Computed values

compound	symmetry	system	method	calculated energy band gap [eV]
Al3BN4	#8	-	r²SCAN	4.51
Cu2Cd0.5Mg0.5SiSe4	#31	random solid solution	HSE06	1.81
ordered BeSn0.5Ge0.5As2	#82	-	r²SCAN	0.94
(NixMg1−x)2GeO4 (x = 0.625)	#227	random solid solution	HSE06	4.06